Computed values

DFT-r2SCAN run on Cu2BeO3 (P-4m2) finished: mass per unit volume = 5.45 g cm⁻³, decomposition energy ΔE_d (compound minus competing phases) = 33 meV atom⁻¹, E_coh = 4.83 eV atom⁻¹
DFT-r2SCAN run on FeO(OH) (iron(III) oxide-hydroxide) (Pca21) finished: mass per unit volume = 4.46 g cm⁻³, decomposition energy ΔE_d (compound minus competing phases) = 6 meV atom⁻¹, E_coh = 4.61 eV atom⁻¹; vs lab value: FeO(OH) (goethite (α), Pnma): density 4.28 g/cm³
DFT-r2SCAN run on Ta4FeP (I422) finished: mass per unit volume = 14.39 g cm⁻³, E_coh = 7.15 eV atom⁻¹, DOS at E_F = 0.367 per eV per atom; vs lab value: Ta4FeP (Nb4CoSi type, P4/mcc): density 14.45 g/cm³ (X-ray density, X-ray diffraction)
r2SCAN+D4 run on PCl5 (Cmm2) finished: mass per unit volume = 2.01 g cm⁻³; vs lab value: PCl5 (tetragonal, P4/n): density 2.12 g/cm³
DFT-r2SCAN run on NaEuAu5Si3 (P4mm) finished: mass per unit volume = 10.42 g cm⁻³, decomposition energy ΔE_d (compound minus competing phases) = 54 meV atom⁻¹, E_coh = 3.82 eV atom⁻¹, DOS at E_F = 0.39 per eV per atom
DFT-r2SCAN run on Mg2Ta7H11 (C2) finished: mass per unit volume = 11.62 g cm⁻³, E_coh = 4.43 eV atom⁻¹, DOS at E_F = 0.171 per eV per atom
DFT-r2SCAN run on LiCaYF6 (P-6) finished: mass per unit volume = 3.98 g cm⁻³, E_coh = 5.54 eV atom⁻¹
DFT-r2SCAN run on La3Os2O10 (C2/m) finished: mass per unit volume = 8.04 g cm⁻³, decomposition energy ΔE_d (compound minus competing phases) = -32 meV atom⁻¹, E_coh = 6.30 eV atom⁻¹, DOS at E_F = 0.24 per eV per atom
DFT-r2SCAN run on Ti5In3 (P4/mmm) finished: mass per unit volume = 6.46 g cm⁻³, E_coh = 4.06 eV atom⁻¹, DOS at E_F = 0.529 per eV per atom
DFT-r2SCAN run on Li2BaMn2As3 (P-4m2) finished: mass per unit volume = 4.70 g cm⁻³, E_coh = 3.36 eV atom⁻¹, DOS at E_F = 0.209 per eV per atom
r2SCAN+U run on double perovskite La2FeCrO6 (R-3) finished: mass per unit volume = 6.68 g cm⁻³, decomposition energy ΔE_d (compound minus competing phases) = 14 meV atom⁻¹
DFT-r2SCAN run on NaMn2As2 (P-3m1) finished: mass per unit volume = 4.40 g cm⁻³, decomposition energy ΔE_d (compound minus competing phases) = 59 meV atom⁻¹, E_coh = 3.18 eV atom⁻¹, DOS at E_F = 0.29 per eV per atom
DFT-r2SCAN run on NaCaPt2Cd (Imm2) finished: mass per unit volume = 8.72 g cm⁻³, decomposition energy ΔE_d (compound minus competing phases) = 34 meV atom⁻¹, E_coh = 3.74 eV atom⁻¹, DOS at E_F = 0.29 per eV per atom
r2SCAN+U run on LiV3O4 (P21) finished: mass per unit volume = 4.92 g cm⁻³
DFT-PBE run on CsAgSe (Cmcm) finished: mass per unit volume = 3.71 g cm⁻³, E_coh = 2.68 eV atom⁻¹
DFT-r2SCAN run on Ag5Pb2O6 (C2/m) finished: mass per unit volume = 8.57 g cm⁻³, E_coh = 3.33 eV atom⁻¹, DOS at E_F = 0.101 per eV per atom
DFT-r2SCAN run on Pt3Cd (I4/mmm) finished: mass per unit volume = 17.96 g cm⁻³, decomposition energy ΔE_d (compound minus competing phases) = 52 meV atom⁻¹, E_coh = 4.72 eV atom⁻¹, DOS at E_F = 1.14 per eV per atom
r2SCAN+U run on Cr2F5 (dichromium pentafluoride) (C2/c) finished: mass per unit volume = 3.69 g cm⁻³, decomposition energy ΔE_d (compound minus competing phases) = 10 meV atom⁻¹
r2SCAN+rVV10 run on BaZrTe3 (Cmcm) finished: mass per unit volume = 6.04 g cm⁻³, E_coh = 4.60 eV atom⁻¹, DOS at E_F = 0.02 per eV per atom
r2SCAN+rVV10 run on TiCl2F (P42/mmc) finished: mass per unit volume = 2.83 g cm⁻³, E_coh = 4.65 eV atom⁻¹
DFT-r2SCAN run on Li2Mo3Se4 (R-3) finished: mass per unit volume = 6.03 g cm⁻³, E_coh = 4.23 eV atom⁻¹
r2SCAN+U run on Mg4Co2GeO8 (I4/mmm) finished: mass per unit volume = 4.60 g cm⁻³, decomposition energy ΔE_d (compound minus competing phases) = 8 meV atom⁻¹
DFT-r2SCAN run on Hf3Os2IrGe3 (Ima2) finished: mass per unit volume = 15.03 g cm⁻³, decomposition energy ΔE_d (compound minus competing phases) = -9 meV atom⁻¹, E_coh = 6.76 eV atom⁻¹, DOS at E_F = 0.27 per eV per atom
DFT-r2SCAN run on Au2In (Pnma) finished: mass per unit volume = 14.43 g cm⁻³, decomposition energy ΔE_d (compound minus competing phases) = 5 meV atom⁻¹, E_coh = 3.26 eV atom⁻¹, DOS at E_F = 0.28 per eV per atom
r2SCAN+rVV10 run on CsNaHfTe3 (C2/c) finished: mass per unit volume = 5.19 g cm⁻³, decomposition energy ΔE_d (compound minus competing phases) = 33 meV atom⁻¹, E_coh = 3.81 eV atom⁻¹
optB86b-vdW run on BaRhSi (Pnma) finished: mass per unit volume = 5.80 g cm⁻³, DOS at E_F = 0.766 per eV per atom
DFT-r2SCAN run on SrCa2MoO6 (R3), NSP calculation finished: mass per unit volume = 4.42 g cm⁻³, E_coh = 5.77 eV atom⁻¹
DFT-r2SCAN run on Mg2TeO5 (C2/c) finished: mass per unit volume = 4.80 g cm⁻³, decomposition energy ΔE_d (compound minus competing phases) = 10 meV atom⁻¹, E_coh = 4.60 eV atom⁻¹
DFT-r2SCAN run on PbCO3 (P213) finished: mass per unit volume = 4.97 g cm⁻³, decomposition energy ΔE_d (compound minus competing phases) = 49 meV atom⁻¹, E_coh = 5.24 eV atom⁻¹; vs lab value: PbCO3 (Pnma): cohesive energy 2358.3 kJ/mol (298 K); PbCO3 (cerussite, Pnma): density 6.6 g/cm³ (298 K)
DFT-r2SCAN run on PbPoS3 (Pnma) finished: mass per unit volume = 6.37 g cm⁻³, decomposition energy ΔE_d (compound minus competing phases) = 11 meV atom⁻¹, E_coh = 3.03 eV atom⁻¹
r2SCAN+D4 run on PtTeCl (P-1) finished: mass per unit volume = 7.63 g cm⁻³, decomposition energy ΔE_d (compound minus competing phases) = 209 meV atom⁻¹
r2SCAN+rVV10 run on Sc2CSe (R-3m) finished: mass per unit volume = 4.64 g cm⁻³, E_coh = 6.12 eV atom⁻¹, DOS at E_F = 0.05 per eV per atom